Simulation summary

Crystal & Symmetry & Functional & Remark & Enthalpy of formation [eV/atom] \\
\hline
PbB2Se4 & I422, #97 & AM05 & - & -0.23 \\
In2GeO & I-42d & GGA-PBEsol & - & -0.47 \\
UV2 & Fd-3m, #227 & r²SCAN & - & 0.20 \\
LaTiNi2Ge2 & P-3m1, #164 & HSE & doubtful: it includes the strain energy of another functional's geometry & -0.83 \\